With DFT-r2SCAN, we obtain for calcium diazenide (CaN<sub>2</sub>) (I4/mmm) (remark: without LO-TO splitting) an ω<sub>max</sub>(Γ) of 1587 1/cm.
Calculations on the La-Ir-Zn compound LaIrZn (P-6m2) (+2.4% axial strain in the [1-100] direction) with HSEsol (remark: without LO-TO splitting) yield an ω<sub>max</sub>(Γ) of 230 1/cm.
With DFT-PBEsol, we obtain for InB3As2Sb2 (R3m) (remark: without LO-TO splitting) an ω<sub>max</sub>(Γ) of 634 1/cm.
Calculations on In2C3N6 (C2/m) (+3% uniaxial strain along [100], other dimensions held) with DFT-r2SCAN (remark: without LO-TO splitting) yield an ω<sub>max</sub>(Γ) of 2105 1/cm.
Calculations on the hafnium titanium sulfide HfTiS<sub>4</sub> (C2/c) (same cell size and shape as HfZrS<sub>4</sub>) with r2SCAN+rVV10 (remark: without LO-TO splitting) yield an ω<sub>max</sub>(Γ) of 327 1/cm.
With PET-OMat-S+D3(BJ) (machine-learned potential), we obtain for In<sub>7</sub>As<sub>4</sub>Sb<sub>3</sub> (R3m) (remark: without LO-TO splitting) an ω<sub>max</sub>(Γ) of 213 1/cm.
Calculations on VSeTe (C2/m) with DFT-PBEsol (remark: without LO-TO splitting) yield an ω<sub>max</sub>(Γ) of 329 1/cm.
Calculations on Al<sub>2</sub>PAs (P3m1) with DFT-PBEsol (remark: without LO-TO splitting) yield an ω<sub>max</sub>(Γ) of 455 1/cm.
Calculations on Ga<sub>6</sub>In<sub>2</sub>Se<sub>7</sub>S (P3m1) ((0001) biaxial strain, ε = +0.5%) with HSE06+D3(BJ) (remark: without LO-TO splitting) yield an ω<sub>max</sub>(Γ) of 326 1/cm.
Calculations on Sr4Cl3FAt4 (I-42m) with PET-MAD-S 1.6+D3(BJ) (machine-learned potential) (remark: without LO-TO splitting) yield an ω<sub>max</sub>(Γ) of 230 1/cm.
With DFT-r2SCAN, we obtain for the Ti-Ag-Zn compound TiAgZn (P-6m2) (same cell size and shape as HfAgZn) (remark: without LO-TO splitting) an ω<sub>max</sub>(Γ) of 182 1/cm.
With DFT-r2SCAN, we obtain for the cadmium palladium arsenide CdPd<sub>5</sub>As (P4/mmm) (remark: without LO-TO splitting) an ω<sub>max</sub>(Γ) of 229 1/cm.
Calculations on the cesium rubidium bismuth fluoride CsRb<sub>2</sub>BiF<sub>6</sub> (R3) with PET-MAD-S 1.6 (machine-learned potential) (remark: without LO-TO splitting) yield an ω<sub>max</sub>(Γ) of 412 1/cm.
With DFT-r2SCAN, we obtain for Al<sub>4</sub>NP<sub>2</sub>Sb (P3m1) (same cell size and shape as Ga<sub>4</sub>NP<sub>2</sub>Sb) (remark: without LO-TO splitting) an ω<sub>max</sub>(Γ) of 716 1/cm.
Calculations on the La-Au-Ga compound LaAuGa<sub>6</sub> (P4/mmm) ((100) biaxial strain, ε = -2%) with DFT-r2SCAN (remark: without LO-TO splitting) yield an ω<sub>max</sub>(Γ) of 259 1/cm.
With DFT-PBEsol, we obtain for the Fe-In-Al compound FeInAl<sub>2</sub> (I4/mmm) (remark: without LO-TO splitting) an ω<sub>max</sub>(Γ) of 332 1/cm.